Computed values

1. zinc-blende InP (space group F-43m), Mg on In's site next to S on P's site, charge 0, atom: P with 1 Mg at 2.50 Å and 3 In at 2.53 to 2.55 Å, 2.5 Å from the defect: HSE06 ΔSCF on r2SCAN geometries (remark: such values missed their lab check, which had only other elements; one k-point can split like atoms by about 0.3 eV) P 2p core-level shift (CLS) referenced to the ideal bulk crystal -0.37 eV
2. zinc-blende GaP, Ti$_\text{Ga}$, charge +1, atom: P with 1 Ti at 2.39 Å and 3 Ga at 2.39 Å, 2.4 Å from the defect: HSE06 ΔSCF on r2SCAN geometries (remark: such values missed their lab check, which had only other elements; one k-point can split like atoms by about 0.3 eV) P 2p core-level shift (CLS) referenced to the ideal bulk crystal 0.21 eV